DFT (PBEsol) run on calcium niobium oxide (Ca₄Nb₂O₉) (P6₃/m) finished: E_form = -3.04 eV atom⁻¹
N12 run on Pt₃Sn₂Pb intermetallic (R32) finished: E_form = -0.43 eV atom⁻¹
DFT (PBEsol) run on HfAu5Al4 (P4/mmm) finished: E_form = -0.38 eV atom⁻¹
hybrid DFT (HSE06) run on PbSn4SeTe4 (I4/mmm) finished: E_form = -0.33 eV atom⁻¹